First-principles data

With PBE, we obtain for Hf2FeKO6 [#38] an atomic volume of 14.0 Å^3/atom.